* KBaTaS₄ (I4̄): r²SCAN formation energy -1.6 eV/atom
* Rb2NaLuF6 (Fm-3m): r²SCAN formation energy -3.6 eV/atom
* Mg₂ZrBr₆ (P2₁/m): r2SCAN+rVV10 formation energy -1.6 eV/atom
* Pr₂Mg₇Bi₆ (P3m1): r²SCAN (remark: 4f moments left out) magnetic moment 0.0 μB/atom